At the GGA-PBEsol level, Nd-substituted m-phase ZrO2 (P21/c) with a Nd cation fraction of 6.25% and a compensating O-vacancy fraction of 1.56% (clamped to the polar phase's (001) plane at 0% biaxial strain, in its own lowest orientation, one quasi-random Zr30Nd2O63 cell) (remark: not checked against measurements) shows a shortest lattice parameter of the pseudocubic cell of 5.073 angstrom, a bpc (apc ≤ bpc ≤ cpc) of 5.279 angstrom and a longest pseudocubic lattice parameter of 5.304 angstrom.